Computed values

Crystal & Symmetry & Case & Theory & Remark & Result \\
\hline
amorphous Al2O3 with 7.2 F per nm² & - & reaction Al(OCH3)2* + F* → Al vacancy + AlF(OCH3)2(g) at a top Al atom (originally bonded to 2 O and 2 F), 1.11 nm² cell & rev-vdW-DF2//r2SCAN+rVV10 & not checked against measurements; one patch of a glass that a learned potential made; the surface is metastable, as it has a lower form & energy to desorb the etch product 3.16 eV \\
Ga4La3Cl & No. 140 & r2SCAN structure & r2SCAN + spin-orbit coupling + Boltzmann transport with a constant relaxation time & the same calculation in r2SCAN missed its lab check on Hall coefficients for a constant mean free path; the mean Hall coefficient's sign depends on the scattering that is assumed & low-field ordinary Hall constant at 295 K for a field applied along the a direction (positive if hole-like) -1.07 ×10⁻¹⁰ m³/C; low-field ordinary Hall coeff. (295 K, B ∥ c, n-type negative) 14.8 ×10⁻¹⁰ m³/C; direction-averaged initial slope dρ_H/dB of the ordinary Hall resistivity at 295 K (negative if electron-like) 4.22 ×10⁻¹⁰ m³/C \\
interstitial H inside the layer in free-standing monolayer 1T-ZrS2 & - & - & r2SCAN+rVV10 + spin-orbit coupling & depends on the cell's size; the same atoms are lower as another defect; one charge is never the lowest in HSE06 (negative U); such values missed their lab check & trap level Et − Ev (0/-1) 0.68 eV; trap depth Ec − Et (0/-1) 0.81 eV; (0/-1) charge transition level relative to the vacuum level -6.08 eV \\
wurtzite AlN co-doped with Sr (8.33% of cation sites) and Si (8.33% of cation sites) & - & stress-free, one quasi-random Al40Sr4Si4N48 cell, single domain & PBEsol & not checked against measurements & piezoelectric coefficient e33 1.35 C/m²; piezoelectric coefficient e31 -0.47 C/m²; piezoelectric coefficient e15 -0.43 C/m²; thin-film piezoelectric stress constant e31,f (clamped) -0.93 C/m² \\
sublimation In2(C7H10F6NO2)2(Me)4(s) → In2(C7H10F6NO2)2(Me)4(g) (C7H10F6NO2 has SMILES COCCNCC([O-])(C(F)(F)F)C(F)(F)F) & - & molecular crystal, space group P21/c, 2 formula units per primitive cell & PBE0-D4//rev-vdW-DF2 & the same calculation in rev-vdW-DF2 missed its lab check on differences between like compounds & energy of sublimation in the static-lattice approximation 138.1 kJ/mol; molar sublimation enthalpy Δ_subH_m(298 K) 131.4 kJ/mol; D4 dispersion contribution to the static sublimation energy 140.7 kJ/mol \\
native oxide of tungsten, modeled as amorphous WO3 with 4.1 OH per nm² & - & bis(ethylcyclopentadienyl)ruthenium adsorbed on a full inhibitor layer of bis(dimethylamino)dimethylsilane (bound by SiMe2(NMe2)2 + 2 H* → SiC4H13N* + C2H7N; 2.0 per nm²), less one molecule per cell,, 1.46 nm² cell & optB88-vdW//r2SCAN+rVV10 & not checked against measurements; one patch of a glass that a learned potential made & molecular adsorption energy (negative if bound) -1.40 eV \\
amorphous In-Ga-Zn oxide (In:Ga:Zn = 1:1:4) & - & O atom (bonded to 2 Ga and 1 Zn; 3.98 Å from the defect) at interstitial H (charge +1; as a hydroxyl; nearest metals Zn at 2.3 Å, Ga at 2.4 Å, Ga at 2.7 Å, Zn at 2.8 Å and Zn at 3.2 Å) & LAK on r2SCAN geometries & such values missed their lab check; a learned potential made the glass; includes a lasting rearrangement of the glass & C_Q(¹⁷O) 4.75 MHz \\
reaction Rh(CH2CHCHCH2)(Cp)* + H* → Rh(CH2CHCHCH2)* + CpH* on Rh(211) & - & - & rev-vdW-DF2 & this method missed its lab check; the path may rise further; only an estimate, as no saddle converged & energy barrier measured from the isolated adsorbed reactants 2.02 eV \\
CH adsorbed on Si-terminated NiSi2(111) & - & - & rev-vdW-DF2 & - & sum of net atomic Bader charges over the adsorbate -1.45 e; work function change upon adsorption at one adsorbate per 1.15 nm² 0.00 eV; harmonic ν_max of the adsorbate 3013 1/cm \\
pristine ruthenium (0001) substrate & - & surface Ru atom (bonded to 9 Ru, and to S of the adsorbate; level with the adsorbate-free surface's top heavy atom; one of 3 alike) beside reacted COS (split into CO (on Ru) and S (on Ru)), coverage 0.99 per nm² & r2SCAN ΔSCF on r2SCAN+rVV10 geometries & its lab check passed, but had no case like this; other products may be lower & Ru 3d5/2 binding energy (referenced to the Fermi level, calibrated to one measured line) 279.75 eV; Ru 3d5/2 chemical shift referenced to the substrate's own Ru 3d5/2 line -0.25 eV; initial-state Ru 3d5/2 chemical shift referenced to the substrate signal -0.19 eV; Ru 3d5/2 core-level shift from the substrate line (final-state part only) -0.06 eV \\
the reaction Al(CH3)Cl2* → Al(CH3)Cl* + Cl* on Al/Ir-terminated IrAl(110) & - & - & optB88-vdW//rev-vdW-DF2 & this method puts whole depositions too far uphill & reaction energy at infinite separation of the adsorbed species 0.08 eV \\
Si & Fd-3m & interstitial Al at the 30° Shockley partial, Burgers vector 1/6⟨112⟩, line along ⟨110⟩, glide plane (111), core structure: glide set, with its core atoms paired along the line, one defect per 15.4 Å of line & r2SCAN & this method missed its lab check & dislocation binding energy of the defect with charge +1, positive if attractive 1.16 eV \\